With DFT-LDA, we obtain for LiTaO₂ in P6₃/mmc a volume of 9.2 Å³ per atom.
With TASK, we obtain for SnPt₃Te₈ in P2/m (-3% biaxial strain in the (010) plane) a density of states within about 0.4 eV of the Fermi level of 0.288 states/eV per atom.
Calculations on Na₃CrH₆ in C2/m with r2SCAN meta-GGA yield a net magnetic moment of 0.30 μB per atom.
With DFT (PBEsol), we obtain for HfWMn₄ in P3̄m1 a volume of 12.7 Å³ per atom.